Computed values

compound & symmetry & expt. & method & remark & calculated VBM–CBM gap [eV] \\
\hline
tetragonal TaON & I4$_1$md & TaON (P21/c): band gap = 2.5 eV (approximate value) & HSE & - & 2.64 \\
triclinic RbAg$_2$TcCl$_8$ & P$\bar{1}$ & - & HSE & - & 0.12 \\
orthorhombic RbFeO$_2$ & - & - & HSE & - & 4.76 \\
tetragonal Y$_2$ScTe$_2$ & P4/mbm & - & HSE & - & 0.00 \\
tetragonal Y$_2$FePdC & P4/mmm & - & HSE & - & 0.00 \\
triclinic CsLi$_2$OsBr$_8$ & P$\bar{1}$ & - & r2SCAN+rVV10 & - & 0.70 \\
tetragonal Cs$_2$PuI$_2$Br$_4$ & I4/mmm & - & HSE & - & 1.78 \\
SrCa8Sb6 & R-3 & - & HSE & - & 1.53 \\
monoclinic CaDyCuTe$_3$ & P2$_1$/m & - & HSE & 4f levels left out & 1.04 \\
rhombohedral Sr$_3$InAlO$_6$ & R$\bar{3}$c & - & HSE & - & 4.46 \\
orthorhombic BaCd$_2$O$_3$ & Pmmn & - & HSE & - & 1.73 \\
triclinic V$_6$O$_7$F$_5$ & P1 & - & HSE & - & 1.14 \\
monoclinic Cs$_2$NaLaCl$_6$ & C2/m & - & r2SCAN+rVV10 & - & 5.38 \\
cubic SnGeF$_6$ & Fm$\bar{3}$m & - & HSE & - & 4.93 \\
HgFrBr2Cl & P4/mmm, no. 123 & - & HSE & - & 0.00 \\
orthorhombic Rh$_2$VSi & Cmcm & - & r²SCAN & - & 0.00 \\